Computed values

1. orthorhombic AlGa<sub>2</sub>N<sub>3</sub> in Cmc2<sub>1</sub>, -3% [001] uniaxial strain: PBEsol longest N–X distance (X = first-shell neighbor) 1.944 Å, mean transverse normal strain 0.657 %
2. Ta2W3C2N3 in Amm2: r2SCAN longest N–X distance (X = first-shell neighbor) 2.243 Å
3. triclinic C<sub>46</sub>H<sub>26</sub>Br<sub>6</sub>N<sub>8</sub>O<sub>12</sub> in P-1, at p = 2 GPa: rVV10 longest N–X distance (X = first-shell neighbor) 1.354 Å, volume change -9.675 %
4. triclinic C<sub>6</sub>H<sub>5</sub>FN<sub>2</sub> in P-1, at p = 6 GPa: r²SCAN+D3(BJ) longest N–X distance (X = first-shell neighbor) 1.362 Å, volume change -20.77 %